TlGa(SO4)2 [P-3] | r2SCAN | density 4.67 g/cm³ | energy above competing phases -35 meV/atom | cohesive energy 4.38 eV/atom